First-principles data

trigonal titanium tantalum aluminum nitride Ti<sub>3</sub>TaAl<sub>2</sub>N<sub>2</sub> in P3m1, no. 156, C<sub>N</sub> (next to 3 Ta and 3 Ti), site fraction 1/8
functional: mBEEF
remark: doubtful: it includes the strain energy of another functional's geometry
ΔE<sub>sub</sub>: 0.97 eV

trigonal InAl<sub>5</sub>N<sub>3</sub>P<sub>3</sub> in P3m1, no. 156, Ge<sub>P</sub> (next to 3 Al and 1 In), site fraction 1/12
functional: r2SCAN+SOC
remark: doubtful
ΔE<sub>sub</sub>: 1.93 eV

tetragonal ZnIn<sub>6</sub>SiN<sub>8</sub> in P-42m, no. 111, Sb<sub>Si</sub>, site fraction 1/4
functional: DFT-r2SCAN
remark: doubtful
ΔE<sub>sub</sub>: 4.18 eV

monoclinic intermetallic Co<sub>6</sub>Cu in C2/m, no. 12, Ru<sub>Co</sub> (next to 10 Co and 2 Cu), site fraction 1/30
functional: DFT-HSE06
remark: doubtful: it includes the strain energy of another functional's geometry
ΔE<sub>sub</sub>: 0.11 eV

monoclinic intermetallic BaCaMg in C2/m, no. 12, La<sub>Ca</sub>, site fraction 1/12
functional: DFT-HSE06
ΔE<sub>sub</sub>: 0.42 eV

hexagonal iron germanide Fe<sub>5</sub>Ge<sub>3</sub> in P6<sub>3</sub>/mcm, no. 193, In<sub>Ge</sub>, site fraction 1/12
functional: DFT-r2SCAN
remark: doubtful
ΔE<sub>sub</sub>: 0.00 eV

NiAs-type aluminum phosphide, Si<sub>P</sub>, site fraction 1/24
functional: r2SCAN+D3(BJ)
ΔE<sub>sub</sub>: 2.16 eV

orthorhombic intermetallic Mg<sub>2</sub>AgGa<sub>8</sub> in Cmmm, no. 65, Sn<sub>Ga</sub> (site 3 of 3), site fraction 1/24
functional: DFT-PBEsol
ΔE<sub>sub</sub>: 0.13 eV

orthorhombic scandium gallium aluminum nitride ScGa<sub>2</sub>AlN<sub>4</sub> in Cmmm, no. 65, Ti<sub>Ga</sub>, site fraction 1/8
functional: AM05
remark: doubtful: it includes the strain energy of another functional's geometry
ΔE<sub>sub</sub>: -2.72 eV

hexagonal calcium platinum germanide Ca<sub>2</sub>PtGe<sub>3</sub> in P6/mmm, no. 191, Al<sub>Ge</sub>, site fraction 1/12
functional: PET-OMat-S (machine-learned potential)
ΔE<sub>sub</sub>: 0.20 eV

WAlO4 in C2/m, As substituting for O (site 3 of 3), 1 in 24
functional: DFT-PBEsol
ΔE<sub>sub</sub>: 9.49 eV

Sc2IrAl in Fm-3m, Hf substituting for Sc, 1 in 16
functional: vdW-DF
remark: doubtful: it includes the strain energy of another functional's geometry
ΔE<sub>sub</sub>: 0.32 eV

rhombohedral magnesium lead selenide MgPbSe<sub>2</sub> in R3m, no. 160, Al<sub>Mg</sub>, site fraction 1/7
functional: PET-OMat-S (machine-learned potential)
ΔE<sub>sub</sub>: 1.06 eV

n = 2 Ruddlesden–Popper Sr<sub>3</sub>Ti<sub>2</sub>O<sub>7</sub>, Bi<sub>Ti</sub>, site fraction 1/8
functional: AM05
remark: doubtful: it includes the strain energy of another functional's geometry
ΔE<sub>sub</sub>: 9.38 eV

wolframite-type indium vanadate in P2/c, no. 13, Br<sub>O</sub> (2-fold site), site fraction 1/16
functional: WC
remark: doubtful: it includes the strain energy of another functional's geometry
ΔE<sub>sub</sub>: 2.90 eV

orthorhombic Na<sub>4</sub>Ag<sub>2</sub>PSb in Amm2, no. 38, Si<sub>Sb</sub>, site fraction 1/4
functional: r2SCAN+D3(BJ)-ATM
ΔE<sub>sub</sub>: 2.16 eV

hexagonal platinum telluride Pt<sub>2</sub>Te in P6<sub>3</sub>/mmc, no. 194, I<sub>Te</sub>, site fraction 1/8
functional: vdW-DF3-opt1
ΔE<sub>sub</sub>: 0.78 eV

orthorhombic nickel trialuminide in Pnma, no. 62, Pt<sub>Ni</sub>, site fraction 1/8
functional: BLYP
remark: doubtful: it includes the strain energy of another functional's geometry
ΔE<sub>sub</sub>: -1.08 eV

trigonal In<sub>3</sub>PSb<sub>2</sub> in P3m1, no. 156, Sn<sub>P</sub> (site 2 of 2), site fraction 1/6
functional: vdW-DF
remark: doubtful: it includes the strain energy of another functional's geometry
ΔE<sub>sub</sub>: 0.74 eV

monoclinic Ga<sub>7</sub>N<sub>3</sub>P<sub>4</sub> in Cm, no. 8, Pb<sub>Ga</sub> (site 4 of 7), site fraction 1/21
functional: DFT-PBEsol
ΔE<sub>sub</sub>: 2.93 eV

hexagonal titanium tungsten nitride Ti<sub>2</sub>W<sub>3</sub>N<sub>5</sub> in P-6m2, no. 187, C<sub>N</sub> (site 2 of 3), site fraction 1/20
functional: DFT-r2SCAN
ΔE<sub>sub</sub>: 0.95 eV

Ni3Pb2S2 in R-3m, Zn substituting for Ni, 1 in 12
functional: r2SCAN+rVV10
remark: doubtful
ΔE<sub>sub</sub>: 0.57 eV

triclinic In<sub>6</sub>P<sub>2</sub>As<sub>3</sub>Sb in P1, no. 1, Se<sub>P</sub> (site 1 of 2), site fraction 1/4
functional: r2SCAN+rVV10
remark: doubtful
ΔE<sub>sub</sub>: -0.11 eV

tetragonal intermetallic HfTi<sub>2</sub>Al<sub>4</sub> in I4/mmm, no. 139, In<sub>Al</sub>, site fraction 1/16
functional: DFT (LDA)
remark: doubtful: it includes the strain energy of another functional's geometry
ΔE<sub>sub</sub>: 0.45 eV

cubic intermetallic CoGaSn in F-43m, no. 216, Cu<sub>Ga</sub>, site fraction 1/8
functional: PET-OMat-S (machine-learned potential)
ΔE<sub>sub</sub>: 0.63 eV

trigonal NbSn<sub>4</sub>S<sub>6</sub>Se<sub>4</sub> in P3m1, no. 156, Bi<sub>Se</sub> (site 3 of 4), site fraction 1/12
functional: DFT-r2SCAN
remark: doubtful: it includes the strain energy of another functional's geometry
ΔE<sub>sub</sub>: 1.50 eV

hexagonal hafnium nitride in P6<sub>3</sub>/mmc, no. 194, Se<sub>N</sub>, site fraction 1/24
functional: DFT-HSE06
remark: doubtful: it includes the strain energy of another functional's geometry
ΔE<sub>sub</sub>: 4.78 eV

rhombohedral indium gallium aluminum nitride In<sub>4</sub>GaAlN<sub>6</sub> in R3, no. 146, O<sub>N</sub> (next to 4 In), site fraction 1/12
functional: vdW-DF-cx
remark: doubtful: it includes the strain energy of another functional's geometry
ΔE<sub>sub</sub>: -1.93 eV

trigonal W<sub>2</sub>TiSiC<sub>4</sub> in P3m1, no. 156, Ge<sub>C</sub> (next to 4 W), site fraction 1/16
functional: DFT-r2SCAN
ΔE<sub>sub</sub>: 1.93 eV

monoclinic In<sub>2</sub>Al<sub>3</sub>P<sub>2</sub>As<sub>3</sub> in Cm, no. 8, Be<sub>Al</sub> (next to 1 As and 3 P), site fraction 1/15
functional: DFT-r2SCAN
ΔE<sub>sub</sub>: 1.54 eV

Cu2ZnSiSe4 in Pmn21, As substituting for Zn, 1 in 4
functional: r2SCAN+rVV10
ΔE<sub>sub</sub>: 2.97 eV

hexagonal barium zirconium ruthenium oxide Ba<sub>3</sub>ZrRu<sub>2</sub>O<sub>9</sub> in P6<sub>3</sub>/mmc, no. 194, Sn<sub>Ru</sub>, site fraction 1/4
functional: revTPSS
remark: doubtful: it includes the strain energy of another functional's geometry
ΔE<sub>sub</sub>: -1.72 eV